| Compound | Symmetry | Case | Functional | Remark | Result |
|---|---|---|---|---|---|
| rhombohedral Mg₂GeSiO₆ | No. 146 | [112̄0]–[0001] shear strain: +3% | rigid-ion Morse (force field) | - | strain energy Es 1.746 meV per atom; shear stress 1.951 GPa |
| MgZnO2 | R-3m | +1.5% biaxial strain in the (0001) plane, other dimensions held | DFT (PBEsol) | - | strain energy Es 5.320 meV per atom; half-trace of the in-plane stress tensor (compression negative) 5.643 GPa |
| monoclinic CoIr₂NiSi₄ | No. 6 | biaxial ε∥ = -0.5%, (001) plane | SevenNet-0 (machine-learned potential) | - | strain energy Es 0.464 meV per atom; half-trace of the in-plane stress tensor (compression negative) -1.127 GPa |
| MoPt2-type VPt₂ | - | biaxial ε∥ = -1.2%, (100) plane | MEAM (force field) | - | strain energy Es 7.933 meV per atom; half-trace of the in-plane stress tensor (compression negative) -7.649 GPa |
| CdAlGaS4 | P2 | +2% uniaxial strain along [100], other dimensions held | DFT (PBE) | - | strain energy Es 1.244 meV per atom; axial stress under uniaxial loading (tensile positive) 1.078 GPa |
| monoclinic Nb₄As₃P | No. 5 | (010) in-plane biaxial strain of +1.6%, no out-of-plane cell relaxation | PET-MAD-S 1.6+D3(BJ) (machine-learned potential) | - | strain energy Es 10.66 meV per atom; half-trace of the in-plane stress tensor (compression negative) 6.190 GPa |
| tetragonal NbP | No. 109 | biaxial ε∥ = -3%, (001) plane | MACE-MPA-0 (machine-learned potential) | - | strain energy Es 38.48 meV per atom; half-trace of the in-plane stress tensor (compression negative) -13.80 GPa |
| H3TeCCl3 | P21/c | -1% uniaxial strain along [010] | r²SCAN+D3(BJ) | - | strain energy Es 0.066 meV per atom; axial stress under uniaxial loading (tensile positive) -0.047 GPa |
| tetragonal AgInI₂ | No. 140 | biaxial ε∥ = +1%, (110) plane | r2SCAN meta-GGA | - | strain energy Es 0.734 meV per atom; half-trace of the in-plane stress tensor (compression negative) 0.358 GPa |
| Zn5S3Se2 | R3m | +1.5% shear strain between [11-20] and [1-100] | Stillinger-Weber (force field) | - | strain energy Es 0.450 meV per atom; shear stress 0.469 GPa |
| orthorhombic TiVO₄ | No. 65 | (100) in-plane biaxial strain of -2.4%, no out-of-plane cell relaxation | MACE-MPA-0 (machine-learned potential) | - | strain energy Es 21.68 meV per atom; half-trace of the in-plane stress tensor (compression negative) -14.49 GPa |
| monoclinic Sn₃Ge₃N₈ | No. 5 | uniaxial ε_[100] = +1%, ε⊥ = 0 | r2SCAN meta-GGA | - | strain energy Es 0.849 meV per atom; axial stress under uniaxial loading (tensile positive) 2.588 GPa |
| tetragonal TiCrN₂ | No. 123 | (110) in-plane biaxial strain of +2.4%, no out-of-plane cell relaxation | DFT (PBEsol) | doubtful | strain energy Es 21.00 meV per atom |
| Ti6ZnSn | P-6m2 | -1% biaxial strain in the (11-20) plane | PET-OMAD-S (machine-learned potential) | - | strain energy Es 1.657 meV per atom; half-trace of the in-plane stress tensor (compression negative) -0.994 GPa |
| rhombohedral In₃AlO₆ | No. 146 | biaxial ε∥ = +0.5%, (112̄0) plane | MACE-MPA-0 (machine-learned potential) | - | strain energy Es 0.498 meV per atom; half-trace of the in-plane stress tensor (compression negative) 1.317 GPa |
| trigonal SnGe₂SeTe₂ | No. 156 | biaxial ε∥ = -1.5%, (0001) plane | PET-OMAD-S (machine-learned potential) | - | strain energy Es 2.631 meV per atom; half-trace of the in-plane stress tensor (compression negative) -0.980 GPa |